DFT-LDA run on PdZn (#221), on the lattice of AuZn finished: density of states within about 0.2 eV of the Fermi level = 0.447 states/eV per atom, mean Fermi velocity = 6.423 10⁵ m/s, elastic constant C11 = 88.73 GPa, elastic constant C12 = 103.3 GPa, elastic constant C44 = 56.40 GPa
GGA-PBEsol run on Ti₂CN (#59), +1.6% uniaxial strain along [010], other dimensions held finished: density of states within about 0.2 eV of the Fermi level = 0.295 states/eV per atom, energy relative to the unstrained cell = 4.259 meV/atom, uniaxial stress, positive in tension = 8.893 GPa
rSCAN run on NbWO₅ (#107) finished: density of states within about 0.2 eV of the Fermi level = 0.272 states/eV per atom
GGA-PBE run on Lu3NiGa5 (P-62m), +1% uniaxial strain along [0001] finished: density of states within about 0.2 eV of the Fermi level = 0.270 states/eV per atom, energy relative to the unstrained cell = 0.796 meV/atom, uniaxial stress, positive in tension = 1.431 GPa
GGA-PBE run on Na2AuNbO4 (P-6m2) finished: density of states within about 0.2 eV of the Fermi level = 0.161 states/eV per atom
DFT-LDA run on calcium disilicide (CaSi₂) (#225) finished: density of states within about 0.2 eV of the Fermi level = 0.413 states/eV per atom, mean Fermi velocity = 5.645 10⁵ m/s
r2SCAN+rVV10 run on AgZn (#166), on the lattice of CuZn finished: density of states within about 0.2 eV of the Fermi level = 0.228 states/eV per atom, mean Fermi velocity = 13.20 10⁵ m/s
LAK run on HfTi₂NiSi₄ (#6), -3% biaxial strain in the (010) plane finished: density of states within about 0.2 eV of the Fermi level = 0.450 states/eV per atom
GFN1-xTB (tight binding) run on NbWS₂Se₂ (#156) finished: density of states within about 0.2 eV of the Fermi level = 0.764 states/eV per atom, shear modulus (Hill average) = 21.96 GPa, Young's modulus (Hill average) = 58.26 GPa, elastic constant C11 = 138.1 GPa, elastic constant C12 = 33.28 GPa, elastic constant C13 = 14.99 GPa
GGA-PBE run on HfVC (#156), on the lattice of TaVC finished: density of states within about 0.2 eV of the Fermi level = 1.016 states/eV per atom, mean Fermi velocity = 2.504 10⁵ m/s
revPBE run on MnPdNi6 (P4/mmm) finished: density of states within about 0.2 eV of the Fermi level = 1.281 states/eV per atom, spin polarisation near the Fermi level = -56.54 %, largest spin moment on one atom = 3.249 μB
WC run on PbGe (F-43m), +1.5% biaxial strain in the (110) plane finished: density of states within about 0.2 eV of the Fermi level = 0.216 states/eV per atom, mean Fermi velocity = 7.877 10⁵ m/s
PW91 run on TmYAg₂ (#225), +1.5% biaxial strain in the (111) plane finished: density of states within about 0.2 eV of the Fermi level = 3.539 states/eV per atom, mean Fermi velocity = 1.062 10⁵ m/s, spin polarisation near the Fermi level = -81.20 %, largest spin moment on one atom = 1.276 μB
SCAN run on ZrMoTe₄ (#187) finished: density of states within about 0.2 eV of the Fermi level = 0.244 states/eV per atom
rev-vdW-DF2 run on TaWTe4 (P-6m2), -3% biaxial strain in the (0001) plane finished: density of states within about 0.2 eV of the Fermi level = 0.717 states/eV per atom, mean in-plane stress, positive in tension = -4.612 GPa
AM05 run on K2IrF6 (P-3m1) finished: density of states within about 0.2 eV of the Fermi level = 0.812 states/eV per atom, spin polarisation near the Fermi level = -95.82 %, largest spin moment on one atom = 0.679 μB
TPSS run on HfTi₂V₂N₅ (#160) finished: density of states within about 0.2 eV of the Fermi level = 0.583 states/eV per atom
DFT-LDA run on CoNi₃B₂ (#42), +0.75% biaxial strain in the (001) plane finished: density of states within about 0.2 eV of the Fermi level = 0.760 states/eV per atom, spin polarisation near the Fermi level = -14.40 %, largest spin moment on one atom = 0.528 μB
GGA-PBEsol run on ThAsTe (#129) finished: density of states within about 0.2 eV of the Fermi level = 0.293 states/eV per atom, shear modulus (Hill average) = 39.39 GPa, Young's modulus (Hill average) = 102.2 GPa, elastic constant C11 = 127.3 GPa, elastic constant C12 = 62.32 GPa, elastic constant C13 = 63.73 GPa
optB88-vdW run on PbZnSiS₄ (#160), at 4.5 GPa finished: density of states within about 0.2 eV of the Fermi level = 0.310 states/eV per atom
AM05 run on TiPtAl₂ (#225), -0.5% uniaxial strain along [110] finished: density of states within about 0.2 eV of the Fermi level = 0.845 states/eV per atom, mean Fermi velocity = 2.473 10⁵ m/s, spin polarisation near the Fermi level = 45.93 %, largest spin moment on one atom = 1.277 μB
GGA-PBE run on BiNbZr₂H₆ (#38), at 1.5 GPa finished: density of states within about 0.2 eV of the Fermi level = 0.400 states/eV per atom
GGA-PBEsol run on Rb4CuPBr3 (P-6m2), at 2 GPa finished: density of states within about 0.2 eV of the Fermi level = 0.224 states/eV per atom, spin polarisation near the Fermi level = 8.37 %, largest spin moment on one atom = 0.049 μB
RPBE run on PtAuAg₂Zn₄ (#47), on the lattice of PtAuCu2Zn4 finished: density of states within about 0.2 eV of the Fermi level = 0.280 states/eV per atom